DFT results

We ran r2SCAN on a Hf dopant on a Nb site (Hf_Nb) in Mo3Nb (P4/mmm, #123) (1 in 8) and found that its lattice constant a is 4.510 Å, its lattice constant c is 3.189 Å, its mean distance from the doped site to its 8 nearest neighbours is 2.790 Å and its change in volume per atom is 0.425 %.
When Sn2CuLa8(010) (P-1, #2) (6.4 Å film) is calculated with PBEsol, the mean distance to the nearest neighbour is 3.063 Å, the distance between the film's outermost nuclei is 4.806 Å and the shortest distance between two atoms is 2.908 Å.
When NbScN2(11-20) (P6_3/mmc, #194) (7.6 Å film) is calculated with HSE06 (remark: doubtful: the k-points may have missed a band edge, or a crossing of bands), the calculated smallest direct gap is 0.235 eV.
We ran HSE06 on a (110) film of MgSc3Ir2 (about 9 Å thick (on the ordered crystal's own axes), with Pt for the outermost Ir) (remark: doubtful: this k-mesh is coarse for a metal) and found that its work function is 3.8 eV.
When WNb2TaC4(11-20) (R3m, #160) (4.7 Å film) is calculated with PBEsol, the work function is 4.3 eV.
When Sn3Si4C3 (P1, #1) is calculated with SCAN+rVV10, the density of states within about 0.4 eV of the Fermi level is 0.187 states/eV per atom.
When bismuth orthoniobate(110) (Cmc2_1, #36) (3.8 Å film) is calculated with PBEsol, the electron affinity is 3.9 eV.
We ran PBEsol on Al6CuPt3 (P3m1, #156) and found that its bulk modulus is 150 GPa.